First-principles data

- cubic Hf₂SiGe (Fm-3m), pressurized to 12 GPa: DFT (PBEsol) volume 16.3 Å³ per atom
- V2TiZr2N5 (R3m): SG4 volume 9.9 Å³ per atom
- cubic LaAu₃O₄ (Pm-3n): DFT (PBEsol) volume 14.4 Å³ per atom
- rhombohedral Sc₂MnMoO₆ (R3): DFT (PBEsol) (remark: doubtful) volume 11.2 Å³ per atom